Computed values

In2GaBP4 (Pmm2) by LDA => calculated band gap 0.42 eV
NaGaS2 (I-42d) by r²SCAN => elastic Debye temperature 245.5 K
BN (Fmm2), +1.5% shear strain between [100] and [010] by r²SCAN+rVV10 => hole mass (harmonic mean over directions) 0.928 m_e, energy relative to the unstrained cell 0.083 meV/atom, shear stress 0.196 GPa
InGaMgO4 (R3m) by SevenNet-l3i5 (machine-learned potential) => volume 12.1 Å³ per atom
SrTaNO2 (Pmc2_1), -2% uniaxial strain along [010] by r²SCAN => median energy of the optical transitions 6.477 eV, energy relative to the unstrained cell 4.419 meV/atom, uniaxial stress, positive in tension -5.160 GPa
TiTaIrNi5 (Pmm2), -0.5% biaxial strain in the (010) plane by HSE06 (remark: doubtful) => density of states within about 0.2 eV of the Fermi level 0.223 states/eV per atom
Sr2Cu2Al (R-3m), +2.4% biaxial strain in the (0001) plane, other dimensions held by LDA => calculated band gap 0.00 eV
LiBaYICl5 (P1) by PBEsol => mean electron mass 1.75 electron masses
Ru8Cu (I4/mmm) by PBEsol => bulk modulus 310 GPa
InGeTe3 (P-31m), +1% biaxial strain in the (0001) plane, other dimensions held by N12-SX => calculated band gap 1.01 eV
VMoSi (Pnma) by PBEsol => volume 14.0 Å³ per atom
Ba3Nb2SnO9 (P-3m1), -2% biaxial strain in the (10-10) plane by PBEsol => volume 13.4 Å³ per atom
Ti8NiHg3 (P4/mmm), on the lattice of Ti8NiZn3 by r²SCAN+rVV10 => density of states within about 0.4 eV of the Fermi level 0.840 states/eV per atom
Mn5FeCo4 (P4/mmm) by SOGGA => density of states within about 0.2 eV of the Fermi level 0.942 states/eV per atom, spin polarisation near the Fermi level 80.12 %, largest spin moment on one atom 2.735 μB
TaNb5C6 (Amm2) by PET-OMat-S (machine-learned potential) => bulk modulus 267 GPa
α-GeSe (Pnma), -3% biaxial strain in the (001) plane by rev-vdW-DF2 => energy relative to the unstrained cell 6.085 meV/atom, mean in-plane stress, positive in tension -1.411 GPa